Computed values

1. Hf1 O8 Ti1 Zr2 (space group C222), -2% (001) biaxial strain: PET-OMat-S (machine-learned potential) energy relative to the unstrained structure 6.346 meV per atom, average of the two in-plane principal stresses (tension taken as positive) -3.689 GPa
2. Cs1 K2 (space group P6_3/mmc), -3% (0001) biaxial strain: MACE-MPA-0 (machine-learned potential) energy relative to the unstrained structure 4.426 meV per atom, average of the two in-plane principal stresses (tension taken as positive) -0.265 GPa
3. Hf1 Zr3 (space group P6_3/mmc), +0.8% (0001) biaxial strain: PBEsol (remark: doubtful) energy relative to the unstrained structure 1.632 meV per atom
4. BaTiO3 (space group Amm2), +3% biaxial strain in the (001) plane: LDA energy relative to the unstrained structure 24.30 meV per atom, average of the two in-plane principal stresses (tension taken as positive) 10.02 GPa
5. Nb4SiCN2 (space group C2/m), +4.5% biaxial strain in the (001) plane, other dimensions held: SevenNet-0 (machine-learned potential) energy relative to the unstrained structure 72.06 meV per atom, average of the two in-plane principal stresses (tension taken as positive) 17.23 GPa
6. InGaO3 (space group R-3), +1.6% biaxial strain in the (0001) plane, other dimensions held: MACE-MPA-0 (machine-learned potential) energy relative to the unstrained structure 7.577 meV per atom, average of the two in-plane principal stresses (tension taken as positive) 6.339 GPa
7. Al1 Ga3 N4 (space group P-43m), under uniaxial strain of -0.5% in the [111] direction: PET-OMAD-S (machine-learned potential) energy relative to the unstrained structure 0.324 meV per atom, uniaxial tensile stress (negative in compression) -1.799 GPa
8. Ge6 Pb1 Sn1 (space group Pm), +2% (100) biaxial strain: MACE-MPA-0 (machine-learned potential) energy relative to the unstrained structure 6.460 meV per atom, average of the two in-plane principal stresses (tension taken as positive) 1.845 GPa
9. LaYAl2O6 (space group I-42m), +1.6% biaxial strain in the (001) plane: PBEsol energy relative to the unstrained structure 5.277 meV per atom, average of the two in-plane principal stresses (tension taken as positive) 5.200 GPa
10. Pt3 S2 Se6 Sn1, two-dimensional crystal, +1.6% uniaxial strain along the shortest lattice vector, other dimensions fixed: GFN1-xTB (tight binding) energy relative to the unstrained structure 1.710 meV per atom, σ_2D (uniaxial, tensile positive) 0.879 N/m
11. WMoS2Se2 (space group Cm), -1% biaxial strain in the (100) plane: PBE+D3(BJ) energy relative to the unstrained structure 3.269 meV per atom, average of the two in-plane principal stresses (tension taken as positive) -2.668 GPa
12. Cd3F2Br2Cl2 (space group Fmmm), -1% uniaxial strain along [010]: PET-OMAD-S+D3(BJ) (machine-learned potential) energy relative to the unstrained structure 0.424 meV per atom, uniaxial tensile stress (negative in compression) -0.499 GPa